Calculated properties

cubic Ga2Pd (No. 225) by DFT-r2SCAN → atomic volume 17.3 Å3/atom
tetragonal AlZn2LiSe4 (No. 82) by DD-RSH-CAM with spin-orbit coupling → calculated energy by which the lowest direct gap exceeds the band gap with the DD-RSH-CAM functional 0.00 eV
rhombohedral AgYO2 (No. 166) by DFT-r2SCAN → atomic volume 16.5 Å3/atom
tetragonal Al5Pt4Ir9Zr2 (No. 123) by DFT-r2SCAN → total magnetic moment per atom 0.00 μB/atom